{"formula": "Ge2SiC", "sg": "Pmm2", "case": "+3% (001) biaxial strain", "xc": "PET-MAD-S 1.6 (machine-learned potential)", "remark": "doubtful: it relaxed to a cell whose proportions differ from the given one's by over 8%", "average volume per atom [Å^3/atom]": 16.5}
{"formula": "GaSCl", "sg": "P21/m", "xc": "r2SCAN+D3(BJ)-ATM+SOC", "average volume per atom [Å^3/atom]": 24.4}
{"formula": "GaKSe2", "sg": "I4/mcm", "xc": "PBEsol", "formation energy from the elements [eV atom⁻¹]": -0.92}
{"formula": "HgZn2AsI3", "sg": "Pm", "case": "+2.4% (010) biaxial strain", "xc": "LDA", "strain-induced change in total energy [meV per atom]": 4.619, "average in-plane stress (tensile positive) [GPa]": 0.923}